wadsleyite (Mg2SiO4) (space group Imma), gap: HSE06, wavelength: 589, thickness: 500 / r2SCAN with independent particles and HSE06's gap, at long wavelengths / long-wave refractive index by independent particles: 1.66 / long-wave birefringence by independent particles: 0.009 [experiment: refractive index = 1.702 (β, polycrystal, at 589 nm, mean index, very fine-grained pseudo-isotropic sample); Mg2SiO4 (forsterite, Pnma): size of the birefringence = 0.035 (at 589 nm)]
Al2Si2B2O5N2(PO4)(OH) (space group P1), gap: HSE06, wavelength: 589, thickness: 500 / r2SCAN with independent particles and HSE06's gap, at long wavelengths / long-wave refractive index by independent particles: 1.60 / long-wave birefringence by independent particles: 0.083
LiSrCaMg2ScN4 (space group P21/m), gap: HSE06, wavelength: 589, thickness: 500 / r2SCAN with independent particles and HSE06's gap, at long wavelengths / long-wave refractive index by independent particles: 2.23 / long-wave birefringence by independent particles: 0.091
La16Ni7VO24F16 (space group P-1), gap: own, wavelength: 589, thickness: 500 / r2SCAN+U with independent particles and r2SCAN+U's gap, at long wavelengths / long-wave refractive index by independent particles: 2.02 / long-wave birefringence by independent particles: 0.047
Li4Sr4Sb3As (space group Pm), gap: HSE06, wavelength: 589, thickness: 500 / r2SCAN with independent particles and HSE06's gap, at long wavelengths / long-wave refractive index by independent particles: 2.89 / long-wave birefringence by independent particles: 0.031
orthorhombic CaGe2O5, gap: HSE06, wavelength: 589, thickness: 500 / r2SCAN with independent particles and HSE06's gap, at long wavelengths / long-wave refractive index by independent particles: 1.85 / long-wave birefringence by independent particles: 0.068
CsKAgNbS4 (space group C2/c), gap: HSE06, wavelength: 589, thickness: 500 / r2SCAN with independent particles and HSE06's gap, at long wavelengths / long-wave refractive index by independent particles: 2.16 / long-wave birefringence by independent particles: 0.120
KTaMoO6 (space group Cc), gap: HSE06, wavelength: 589, thickness: 500 / r2SCAN with independent particles and HSE06's gap, at long wavelengths / long-wave refractive index by independent particles: 1.98 / long-wave birefringence by independent particles: 0.040
Ru11TcO47Br (space group P1), gap: HSE06, wavelength: 589, thickness: 500 / r2SCAN with independent particles and HSE06's gap, at long wavelengths / long-wave refractive index by independent particles: 2.28 / long-wave birefringence by independent particles: 0.015
Cd27Be6Ga2S35 (space group P1), gap: own, wavelength: 589, thickness: 500 / r2SCAN with independent particles and r2SCANh's gap, at long wavelengths / long-wave refractive index by independent particles: 2.40 / long-wave birefringence by independent particles: 0.022
takedaite (Ca3(BO3)2), gap: HSE06, wavelength: 589, thickness: 500 / r2SCAN with independent particles and HSE06's gap, at long wavelengths / long-wave refractive index by independent particles: 1.71 / long-wave birefringence by independent particles: 0.091
Cd(OH)Cl (space group R3m), gap: HSE06, wavelength: 589, thickness: 500 / r2SCAN+rVV10 with independent particles and HSE06's gap, at long wavelengths / long-wave refractive index by independent particles: 1.83 / long-wave birefringence by independent particles: 0.014
LaMgBePN4 (space group P1), gap: HSE06, wavelength: 589, thickness: 500 / r2SCAN with independent particles and HSE06's gap, at long wavelengths / long-wave refractive index by independent particles: 2.24 / long-wave birefringence by independent particles: 0.068
LiSrCaMg2AlN4 (space group P2/m), gap: HSE06, wavelength: 589, thickness: 500 / r2SCAN with independent particles and HSE06's gap, at long wavelengths / long-wave refractive index by independent particles: 2.17 / long-wave birefringence by independent particles: 0.071
Li2Ni23O24 (space group P2/m), gap: HSE06, wavelength: 589, thickness: 500 / r2SCAN+U with independent particles and HSE06's gap, at long wavelengths / long-wave refractive index by independent particles: 2.16 / long-wave birefringence by independent particles: 0.012
Cs4GeSiAs4 (space group I222), gap: HSE06, wavelength: 589, thickness: 500 / r2SCAN with independent particles and HSE06's gap, at long wavelengths / long-wave refractive index by independent particles: 2.48 / long-wave birefringence by independent particles: 0.365
Y23AgAl8O48 (space group Pm), gap: HSE06, wavelength: 589, thickness: 500 / r2SCAN with independent particles and HSE06's gap, at long wavelengths / long-wave refractive index by independent particles: 1.89 / long-wave birefringence by independent particles: 0.067
KZnP (space group P63/mmc), gap: HSE06, wavelength: 589, thickness: 500 / r2SCAN+rVV10 with independent particles and HSE06's gap, at long wavelengths / long-wave refractive index by independent particles: 2.60 / long-wave birefringence by independent particles: 0.622
RbMgSb (space group P4/nmm), gap: HSE06, wavelength: 589, thickness: 500 / r2SCAN with independent particles and HSE06's gap, at long wavelengths / long-wave refractive index by independent particles: 2.67 / long-wave birefringence by independent particles: 0.096
Sr7GdMn8Se8O48 (space group P1), gap: own, wavelength: 589, thickness: 500 / r2SCAN+U with independent particles and r2SCAN+U's gap, at long wavelengths / long-wave refractive index by independent particles: 2.15 / long-wave birefringence by independent particles: 0.194
NaLiO (space group P4/nmm), gap: HSE06, wavelength: 589, thickness: 500 / r2SCAN with independent particles and HSE06's gap, at long wavelengths / long-wave refractive index by independent particles: 1.61 / long-wave birefringence by independent particles: 0.027
Tl3Y5O12 (space group R-3), gap: HSE06, wavelength: 589, thickness: 500 / r2SCAN with independent particles and HSE06's gap, at long wavelengths / long-wave refractive index by independent particles: 2.06 / long-wave birefringence by independent particles: 0.031